{"formula": "ordered Mg0.5Cd0.25Zn0.25Se", "sg": "I-42m, #121", "case": "aluminum-on-magnesium substitution, defect formation energy minimized over growth conditions", "xc": "r2SCAN+rVV10 with HSE06 band edges", "formation energy with Fermi level at valence band top (charge +1) [eV]": -1.79, "formation energy with Fermi level at valence band top (charge 0) [eV]": 0.89}
{"formula": "kesterite Cu2ZnSnSe4", "sg": "I-4, #82", "case": "fluorine-on-selenium substitution, defect formation energy minimized over growth conditions", "xc": "r2SCAN with HSE06 band edges", "formation energy with Fermi level at valence band top (charge -1) [eV]": 2.06}
{"formula": "B1 Ba1 O5 P1", "sg": "P3_221, #154", "case": "hydrogen in an interstitial position, defect formation energy minimized over growth conditions", "xc": "r2SCAN with HSE06 band edges", "formation energy with Fermi level at valence band top (charge +1) [eV]": -1.76, "formation energy with Fermi level at valence band top (charge -1) [eV]": 6.30}
{"formula": "LaBiCu2O2Se2", "sg": "P4mm", "case": "O vacancy, in the growth that favours it most", "xc": "r2SCAN with HSE06 band edges", "remark": "further charges may be stable", "formation energy with Fermi level at valence band top (charge +2) [eV]": 0.89, "formation energy with Fermi level at valence band top (charge 0) [eV]": 2.15}